Calculations on Bi2MgPt2Ti (#122) with r²SCAN yield a principal component of the electric field gradient at the magnesium site of 0.12 ×10²¹ V/m², an electric field gradient asymmetry η at the magnesium nucleus of 0.00, a Mg NQCC (absolute value) of 0.599 MHz, a frequency of the uppermost Mg NQR line of 0.180 MHz, a principal component of the electric field gradient at the titanium site of -0.63 ×10²¹ V/m² and an electric field gradient asymmetry η at the titanium nucleus of 0.00.

With r2SCAN+U, we obtain for CrFO3Se (#2) a 2p orbital population per F atom (occupied states) of 5.6 and a VBM-referenced center of mass of the occupied F 2p partial DOS of -4.48 eV.

With r²SCAN, we obtain for BaGa3Sn (#107) a ratio of absorption cross-section to particle volume for a small sphere suspended in water at wavelengths of 400 to 700 nm of 11 μm²/μm³ and a ratio of absorption cross-section to particle volume for a small sphere suspended in water at wavelengths of 700 to 1350 nm of 4.3 μm²/μm³.

With r²SCAN, we obtain for Nb2AuC (R-3m) (remark: metallic, and in good metals electrons carry most of the heat) an electronic contribution to the thermal conductivity at 300 K (Wiedemann–Franz law) of 25 W m⁻¹ K⁻¹, a B/G ratio of 2.26, a longitudinal wave velocity of 5.40 km/s, a sound velocity v_T (shear mode) of 2.85 km/s, a Debye-averaged speed of sound of 3.19 km/s, a θ_D of 384 K and an amorphous limit of the lattice thermal conductivity of 1.0 W m⁻¹ K⁻¹.

Calculations on Cu4Ge3La2Zn (#115) with HSE06 yield a calculated band gap E_g of 0.00 eV.

With r2SCAN+rVV10 shifted to the HSE06 gap, we obtain for Au3Sb4Sm3 (#220) (remark: 4f levels left out) a long-wavelength index of refraction of 4.61, an electronic part of the relative permittivity (ε_el) of 21.2, a real refractive index (589 nm) of 4.97, an absorption threshold for vertical transitions at α = 1 μm⁻¹ of 1.22 eV, a calculated excess of the optical onset over the energy gap of 0.31 eV and an absorption threshold for vertical transitions at α = 10 μm⁻¹ of 1.60 eV.

With r2SCAN+SOC, we obtain for CsRbSSe2Ti (#12) a spin-orbit-induced spin splitting in the valence band of 0.00 meV, a k-linear spin-splitting coefficient of the valence band of 0.00 eV Å, a conduction-band spin splitting Δ_c of 0.00 meV and a conduction-band spin-splitting constant α of 0.00 eV Å.

Calculations on AgF6Sn (#2) with r2SCAN shifted to the HSE06 gap yield a real part of the refractive index at 589 nm with the electric field 57° off the b axis of 1.52, a refractive index at 589 nm in a direction 29° from the a axis of 1.65 and a n at 589 nm along the indicatrix axis 21° from the crystallographic c axis of 1.68.

Calculations on F6HgK2Mg (#225) with HSE06 yield a calculated smallest direct band-gap energy E_g,dir of 5.15 eV, a calculated E_g (with SOC) of 5.03 eV and a calculated direct gap E_g,dir with spin-orbit coupling included of 5.03 eV.

With r2SCAN+rVV10, we obtain for KNa3Br4 (Cmmm) a d_NN(Na–Br) of 2.93 Å and a d_NN(K–Br) of 3.15 Å.

With r²SCAN, we obtain for ClH5Sr3 (#63) a principal component of the electric field gradient at the chlorine site of -1.00 ×10²¹ V/m², an electric field gradient asymmetry η at the chlorine nucleus of 0.81, a Cl NQCC (absolute value) of 1.97 MHz and a frequency of the uppermost Cl NQR line of 1.09 MHz.

With r²SCAN, we obtain for IrSiTa (#11) a d_NN(Ir–Si) of 2.36 Å and a d_NN(Ta–Si) of 2.63 Å.

With r2SCAN+rVV10, we obtain for AsMn2Te2 (#166) an unscreened intraband plasma energy of 4.16 eV, an unscreened plasma energy (minimum over polarisation directions) of 3.33 eV, an energy of the lowest-lying plasmon of 6.34 eV, a localized surface plasmon resonance quality factor −ε_1/ε_2 at 633 nm of 0.39, a solar absorptance at zero transmittance of 42 % and a luminous transmittance of a 10 nm thick film of 36 %.

Calculations on CuNi3O (#221) with r²SCAN yield an atomic volume of 10.5 A^3/atom.

With r2SCAN+rVV10, we obtain for CsCmTe2 (#194) a ΔE_hull of 0.0 meV atom⁻¹, an atomisation energy per atom of 4.06 eV per atom, a crystallographic density D_x of 6.57 g/cm3, a total magnetization of 0.00 μB per formula unit and a ΔE_f with SOC of -1.562 eV per atom.

Calculations on Ba2In3Pt (#8) with r²SCAN yield a rigidity modulus of 15.6 GPa, an E-modulus of 41.2 GPa, a negative ratio of transverse to axial strain of 0.32, a crystallographic density D_x of 7.34 g/cm3, a bulk modulus of elasticity of 33.9 GPa and an elastic anisotropy index Aᵁ of 2.8.

Calculations on Ga5In (#65) with r²SCAN yield a 450 nm reflectance of 92 %, a 550 nm reflectance of 92 %, a 633 nm reflectance of 91 % and a 650 nm reflectance of 91 %.

Calculations on CrF6In3 (#225) with r2SCAN+U yield an atomic volume of 17.6 A^3/atom.

Calculations on NaTl2MoCl6 (R-3m) with r2SCAN+U+rVV10 yield a calculated smallest direct band-gap energy E_g,dir of 3.63 eV and a calculated E_g (with SOC) of 3.48 eV.

With r2SCAN+rVV10, we obtain for AuMgNaTe2 (#13) a conduction-band density-of-states effective mass of 1.0 m₀, a CB effective density of states at 300 K of 2.5e+19 cm^-3, an E_CB2 − E_CB1 of 0.60 eV, a m_h* of 0.61 m₀, an effective hole mass for density of states calculations of 0.68 m₀ and a valence band effective density of states N_v at 300 K of 1.4e+19 cm^-3.

With r²SCAN, we obtain for Ba3Zn8 (#71) a 5p orbital population per Ba atom (occupied states) of 6.0, a barium 5p band centre (filled states only, Fermi level at zero) of -13.83 eV, a 3d orbital population per Zn atom (occupied states) of 10 and a zinc 3d band centre (filled states only, Fermi level at zero) of -7.37 eV.

Calculations on Ni3Pd3Se8 (R-3m) with r²SCAN yield a magnetisation μ_0M of 0.019 T and a Fermi-level spin polarization of 23 %.

With r²SCAN, we obtain for GaIr4Si3Sr2 (#115) a CIE 1976 lightness of 77, a colour parameter a* of 4, a colour coordinate b* of 1 and a CIELAB chroma of 5.

Calculations on AlLaNi (#14) with r²SCAN yield a heat of formation of -0.53 eV per atom.